{"compound": "CrAl₂TeO₈", "space_group": "Cmmm", "method": "SOGGA11", "remark": "doubtful: it includes the strain energy of another functional's geometry", "formation energy [eV/atom]": -1.7}
{"compound": "SrMgO4", "space_group": "C2", "method": "DFT (PBEsol)", "onset of strong absorption (10 per μm) [eV]": 3.505, "reflectance at 589 nm [%]": 10.90, "refractive index at 589 nm": 1.986, "extinction coefficient at 589 nm": 0.000, "refractive index at 193 nm": 2.201, "extinction coefficient at 193 nm": 0.175}
{"compound": "strontium europium palladium arsenide (SrEuPd₂As₂)", "space_group": "Imm2", "method": "DFT (r2SCAN)", "density of states within about 0.4 eV of the Fermi level [states/eV per atom]": 1.357, "spin polarisation near the Fermi level [%]": 65.18, "largest spin moment on one atom [μB]": 6.721}
{"compound": "rhenium tungsten selenide (ReWSe₄)", "space_group": "P-3m1", "method": "rev-vdW-DF2", "volume [Å³/atom]": 20}